First-principles data

Calculations on an O atom (bonded to 1 In, 1 Ga and 1 Zn at 1.80 to 2.11 Å) in amorphous In-Ga-Zn oxide (In:Ga:Zn = 1:3:2) (defect-free, quenched sample 4) with r2SCAN with semicore states (remark: such values missed their lab check; a learned potential made the glass) yield a quadrupole coupling C_Q of ¹⁷O of 5.10 MHz.